DFT results

According to DFT-r2SCAN, CaCdV2O7 (space group C2) has an average distance between Cd and its 6 nearest neighbours of 2.312 Å and an average distance between Ca and its 6 nearest neighbours of 2.364 Å.

According to DFT-r2SCAN, Ca2CdC3N6 (space group C2/m, monoclinic) has an average distance between Cd and its 6 nearest neighbours of 2.402 Å and an average distance between Ca and its 6 nearest neighbours of 2.452 Å.

At the DFT-r2SCAN level, Mg3CdF8 (space group Immm, orthorhombic) shows an average distance between Cd and its 6 nearest neighbours of 2.195 Å.